First-principles data

OH-terminated amorphous SiO2 (4.1 OH nm⁻²), V atom (in C3H7O2V; bonded to 2 O, and to 2 O of the surface) of the adsorbed product of the step O-H* + O-VO(OiPr)2* → (O)2VO(OiPr)* + iPrOH (earlier: VO(OiPr)3 binds at O-H and loses OiPr as iPrOH), at a coverage of 0.69/nm²
functional: r²SCAN ΔSCF on r²SCAN+rVV10 geometries
remark: not checked against measurements; one small patch, and a learned potential made the glass; the surface is metastable, as it has a lower form; the product may have lower forms; less sure, as electrons probably drifted into a level that the hole pulls down; less sure for a transition metal in a compound
core-level V 2p3/2 binding-energy shift (relative to V bonded to 4 O in gaseous VO(OiPr)3): 1.22 eV
final-state (screening) part of the V 2p3/2 shift (relative to V bonded to 4 O in gaseous VO(OiPr)3): -0.47 eV